Simulation summary

Li4TiO4 in Cmcm by SevenNet-0 (machine-learned potential) => average volume per atom 10.3 Å³/atom
InGaAlAs3 in P3m1, in the InGaAlP3 lattice by GGA-PBE => average nearest-neighbor distance 2.415 angstrom, average As-site bond length (4 nearest neighbors) 2.452 angstrom
ordered Ta0.2Nb0.8P in P-6m2 by PET-OMAD-S (machine-learned potential) => formation energy from the elements -1.08 eV atom⁻¹
ordered InP0.5As0.5 in P3m1 by PET-OMAD-S (machine-learned potential) => second-order elastic constant C44 23.57 GPa, VRH Poisson's ratio 0.301, empirical-model Hv 4.075 GPa, speed of sound (longitudinal, polycrystalline) 4.271 km s⁻¹, isotropic aggregate V_S 2.278 km s⁻¹, Debye temperature from elastic wave velocities 253.2 K
YScInN3 in Imm2 by GGA-PBEsol => average volume per atom 12.7 Å³/atom
PtCoSi4 in R-3m, under an applied pressure of 16 GPa by SevenNet-l3i5 (machine-learned potential) => average volume per atom 13.2 Å³/atom
delafossite CuAlO2 in R-3m, ε_biax = +1.6% in the (0001) plane by GGA-PBEsol => unit cell dimension a 2.896 angstrom, c-axis lattice parameter 16.84 angstrom, mass density 4.989 g/cc, average nearest-neighbor distance 1.871 angstrom, shortest bond length from Al to its first coordination sphere 1.925 angstrom, distance from aluminum to the furthest atom in its first coordination sphere 1.925 angstrom [observed: unstrained CuAlO2 (delafossite, R-3m): a = 2.86 Å (X-ray diffraction); unstrained CuAlO2 (rhombohedral, R-3m): density 5.104 g/cm³ (X-ray)]
TiSi2O6 in C222, under an applied pressure of 12 GPa by GGA-PBE (remark: doubtful) => directionally averaged hole effective mass (harmonic mean) 2.267 m_e
Si5C3Ge2 in Imm2, under an applied pressure of 3 GPa by GGA-PBE => average volume per atom 14.6 Å³/atom
L12 Pt3Ag in Pm-3m, biaxially strained by +1.5% in the (110) plane, cell otherwise fixed by GGA-PBEsol => electronic density of states near the Fermi level (within about 0.2 eV) 0.921 states/eV per atom, E_strain 11.12 meV per atom, half-trace of the in-plane stress tensor (compression negative) 7.367 GPa
Ba4InNbO8 in C2/m, ε_biax = +3% in the (100) plane by r²SCAN (remark: doubtful) => directionally averaged hole effective mass (harmonic mean) 1.744 m_e
Nb2RuCu in P4/mmm, uniaxial strain ε = -3% along [001] by r²SCAN => strain averaged over the two transverse directions 1.291 %
rock-salt MgS in Fm-3m, +2% biaxial strain in the (001) plane by GGA-PBEsol => mass density 2.615 g/cc, average nearest-neighbor distance 2.564 angstrom, shortest bond length from S to its first coordination sphere 2.564 angstrom, distance from sulfur to the furthest atom in its first coordination sphere 2.642 angstrom, ε_zz (z normal to the (001) plane) -1.015 % [observed: unstrained MgS (cubic, Fm-3m): density 2.68 g/cm³ (298 K)]
MnCoNi2 in C2/m by GGA-PBEsol => net magnetization 0.24 Bohr magnetons per atom
IrNiCu4Ga4 in P4mm, uniaxial strain ε = -1.5% along [001] by GGA-PBEsol => average volume per atom 12.8 Å³/atom
RhCo in R-3m, ε_biax = +2.4% in the (11-20) plane by GGA-PBE => average volume per atom 13.3 Å³/atom